{"compound": "low-density amorphous InGaZnO4 (5.53 g/cm³)", "system": "O atom (neighbours Ga at 1.85 Å (which has 4 O), Zn at 2.04 Å (3 O), Zn at 2.05 Å (5 O), In at 2.14 Å (5 O)), no defects, quench #3, broadening = 1 eV, energy calibrated to expt. ZnO peak", "method": "LAK with a full core hole on r2SCAN geometries", "remark": "not checked against measurements; a learned potential made the glass", "X-ray absorption cross-section σ at O K-edge peak 1 of 2 [Mb]": 1.31, "σ_peak (O K-edge, 2nd of 2 peaks) [Mb]": 0.79}